Calculated properties

According to rev-vdW-DF2//r2SCAN+rVV10, ZrCl4 adsorbed on α-quartz SiO2(0001) with 9.7 geminal silanols per nm² (coverage 0.70 per nm², intact) (remark: the same calculation in r2SCAN+rVV10 missed its lab check) has an adsorption energy (negative if bound) of -0.83 eV. According to HSE06, the F_C–P_C complex in 4H-silicon carbide (lowest formation energy configuration for each q) (remark: not checked against measurements) has a change in formation energy at a hydrostatic volume change of -1.5% (charge +1, Fermi level at the valence band top) of 362 meV, a change in formation energy at a hydrostatic volume change of +1.5% (charge +1, Fermi level at the valence band top) of -359 meV, a change in formation energy at -2% biaxial strain in the (001) plane (charge +1, Fermi level at the valence band top) of 458 meV, a change in formation energy at +2% biaxial strain in the (001) plane (charge +1, Fermi level at the valence band top) of -392 meV, a change in formation energy at -1% strain under uniaxial stress along [100] in the most favourable orientation (charge +1, Fermi level at the valence band top) of 29 meV and a change in formation energy at +1% strain under uniaxial stress along [100] in the most favourable orientation (charge +1, Fermi level at the valence band top) of -136 meV. At the PBEsol ΔSCF on r2SCAN+rVV10 geometries level, a surface Zr atom (bonded to 6 O, and to N of the adsorbate; 1.5 Å below the adsorbate-free surface's top heavy atom; one of 2 alike) beside the adsorbed product of the step O-H* + ZrCp(NMe2)3 → O-Zr(C5H5)(NMe2)2* + HNMe2 on (1̄11)-oriented monoclinic ZrO₂ after surface hydroxylation (4.5 × 10¹⁴ OH/cm² in bridging sites) (adsorbate coverage of 0.75 per nm²) (remark: its lab check passed, but had no case like this; its calibration, in a metal, may not carry over; the product may have lower forms; less sure for a transition metal in a compound) shows a core-level Zr 3d5/2 binding energy (from the vacuum level of the adsorbate-free surface, calibrated to one measured line) of 185.73 eV. According to r2SCAN + Boltzmann transport with a constant mean free path, Li₂MgTl [Fm3̄m, cubic] (r²SCAN geometry) (remark: not checked against measurements) has a transverse orbital magnetoresistance Δρ/ρ (averaged over three axes, with field times mean free path at 100 T nm) of 0.67 %, a transverse orbital magnetoresistance Δρ/ρ (averaged over three axes, with field times mean free path at 1000 T nm) of 28 %, a longitudinal orbital magnetoresistance Δρ/ρ (averaged over three axes, with field times mean free path at 100 T nm) of 0.42 % and a longitudinal orbital magnetoresistance Δρ/ρ (averaged over three axes, with field times mean free path at 1000 T nm) of 15 %. According to rev-vdW-DF2//r2SCAN+rVV10, the reaction Mg* + iPrOH(g) → Mg(OiPr)* + H* (on O) at a top Mg atom (originally bonded to 5 O) on bare (100) facet of MgO (1.41 nm² surface cell) (remark: not checked against measurements; a state may be metastable) has a reaction energy of the ligand's uptake of 0.40 eV. According to CCSD(T)//ωB97X-D3(BJ), the gas-phase dissociative ionization e⁻ + NtBu → tBu + N⁺ + 2 e⁻ (parent molecule: tert-butylnitrene) (remark: not checked against measurements) has a thermochemical threshold energy at 0 K of 17.48 eV. According to rev-vdW-DF2, the surface step CHCHCHCHC* + O* → CCHCHCHC* + OH* on the (111) face of iridium (remark: this method missed its lab check; a much lower path may exist) has an activation barrier from the separately adsorbed reactants of 1.48 eV. According to r2SCAN, hydrogen interstitial migration in zirconium carbide [Fm3̄m, cubic] (highest-energy TS for 3D migration, H coordination: 4 C + 4 Zr) has a Bader charge of H of -0.25 e and a Bader volume of H of 3.4 Å³. At the ωB97M-V/SMD//B3LYP-D4 level, the aqueous cleavage of the Hf-O bond of Hf(OH)3-OAl(OH)2(H2O) (a cluster model of doped or mixed HfO2) by HF with H3O⁺ (3 further explicit waters, etchant at 1 mol/L, its parts already together, a path on which the metal first binds the new group) (remark: this method missed its lab check; includes the metal's uptake of water; the metal may hold too few waters; forms with a further bridge, which can be much lower, were left out) shows a Gibbs energy of the reactant complex relative to the separated reactants (25 °C) of -111.7 kJ/mol, a Gibbs energy of the first transition state relative to the separated reactants (Hf-F forms, 25 °C) of -70.7 kJ/mol, a Gibbs energy of the intermediate relative to the separated reactants (with the bond whole and a new group other than water on the metal, 25 °C) of -151.1 kJ/mol, a Gibbs energy of the second transition state relative to the separated reactants (Hf-O breaks, 25 °C) of -112.7 kJ/mol and a Gibbs energy of the product complex relative to the separated reactants (25 °C) of -142.1 kJ/mol. At the B2GP-PLYP-D3(BJ)//ωB97X-D3(BJ) level, the gas-phase dissociative electron attachment e⁻ + W(iPr)F5 → WF5⁻ + iPr (remark: not checked against measurements) shows a thermochemical threshold energy at 0 K of -0.33 eV. According to DD-RSH-CAM, interstitial Cl in wurtzite CdS [P63mc] has a distance from the Cl atom to its nearest neighbour, S (charge +1) of 2.04 Å and a distance from the Cl atom to its nearest neighbour, Cd (charge -1) of 2.64 Å. According to r2SCAN, tetragonal (P42/nmc) Hf0.5Zr0.5O2 with Y on 12.5% of the cation sites and compensating vacancies on 3.12% of the O sites (clamped to the polar phase's (111) plane at +2% biaxial strain, in its own lowest orientation, one quasi-random Hf14Zr14Y4O62 cell) (remark: not checked against measurements; the tetragonal cell is distorted, and is tetragonal only on average) has a shortest edge of the pseudocubic cell of 5.152 Å, a middle edge of the pseudocubic cell of 5.167 Å and a longest edge of the pseudocubic cell of 5.219 Å.